Simulation summary

At the PBEsol level, a (010)-oriented surface of Ta4W3 (#8) (8.0 Å film) shows a near-Fermi-level density of states (DOS, window half-width ≈ 0.2 eV) of 0.899 states/eV per atom.

At the PBEsol level, UOSe (P4/nmm) (remark: doubtful) shows a near-Fermi-level density of states (DOS, window half-width ≈ 0.2 eV) of 2.232 states/eV per atom and a DOS spin polarization near E_F of 97.06 %.

At the PBEsol level, a (11-20)-oriented surface of YNi4Ga2Al (#166) (4.0 Å film) shows a near-Fermi-level density of states (DOS, window half-width ≈ 0.2 eV) of 0.748 states/eV per atom.

At the r2SCAN+rVV10 level, CaCoNi2Ga4 (#166) shows a near-Fermi-level density of states (DOS, window half-width ≈ 0.2 eV) of 0.500 states/eV per atom.

At the r2SCAN level, Hf5In (P-62m) shows a near-Fermi-level density of states (DOS, window half-width ≈ 0.2 eV) of 0.650 states/eV per atom.

According to r2SCAN+SOC, a (001)-oriented surface of Ti2As (#62) (16.3 Å film) has a near-Fermi-level density of states (DOS, window half-width ≈ 0.2 eV) of 0.852 states/eV per atom.

At the HSE06 level, a (110)-oriented surface of PdAl4Si (#141) (6.3 Å film) shows a near-Fermi-level density of states (DOS, window half-width ≈ 0.2 eV) of 0.292 states/eV per atom.

According to SG4, Ti3TaAl2C2 (#156) has a near-Fermi-level density of states (DOS, window half-width ≈ 0.2 eV) of 0.362 states/eV per atom.

According to HSE06, the (100) surface of CuZrP2 (P4/nmm) (3.6 Å film) (remark: doubtful) has a near-Fermi-level density of states (DOS, window half-width ≈ 0.2 eV) of 0.381 states/eV per atom.

At the r2SCAN level, CaAg2GeSi (#107) shows a near-Fermi-level density of states (DOS, window half-width ≈ 0.2 eV) of 0.274 states/eV per atom.

At the PBEsol level, a (100)-oriented surface of GdFe2B2 (#139) (7.2 Å film) shows a near-Fermi-level density of states (DOS, window half-width ≈ 0.2 eV) of 0.681 states/eV per atom, a DOS spin polarization near E_F of -32.48 % and a largest local magnetic moment (spin contribution) of 6.937 Bohr magnetons.

At the PBEsol level, a (11-20)-oriented surface of Cr2MoVN4 (#187) (4.1 Å film) (remark: doubtful) shows a near-Fermi-level density of states (DOS, window half-width ≈ 0.2 eV) of 0.744 states/eV per atom, a DOS spin polarization near E_F of -16.70 % and a largest local magnetic moment (spin contribution) of 0.901 Bohr magnetons.